At the r²SCAN level, the (10-10) surface of NiAs-type ScTe in P63/mmc shows a vacuum work function of 3.72 eV.
At the r²SCAN level, a Nd10In3Te3(10-12) slab in P-62m, hexagonal shows a vacuum work function of 3.25 eV.
At the r²SCAN level, a FeBe3(1 1 1) slab in Pm-3m, cubic shows a vacuum work function of 5.12 eV.
According to r²SCAN, the (110) surface of NbP in I41md has a vacuum work function of 3.88 eV.
At the r²SCAN level, a LaIr2Ga3(0 1 0) slab in Cmcm, orthorhombic shows a vacuum work function of 3.76 eV.
At the r²SCAN level, a HfNb2C2(1 1 -1) slab in C2/c, monoclinic shows a vacuum work function of 3.29 eV.
At the r²SCAN level, the (113) surface of W3NiB3 in Cmcm (no spin) shows a vacuum work function of 4.95 eV.
According to r²SCAN, the (10-10) surface of Ti3Al in P63/mmc has a vacuum work function of 3.48 eV.
According to r²SCAN, the (118) surface of TiGa2 in I41/amd has a vacuum work function of 4.31 eV.
According to r²SCAN, the (010) surface of MgOsO4 in Cmmm has a vacuum work function of 5.91 eV.
At the r²SCAN level, the (11-22) surface of CaPt2Si in P6222 shows a vacuum work function of 4.01 eV.
At the r²SCAN level, the (221) surface of Co2ZrAl in Fm-3m shows a vacuum work function of 3.58 eV.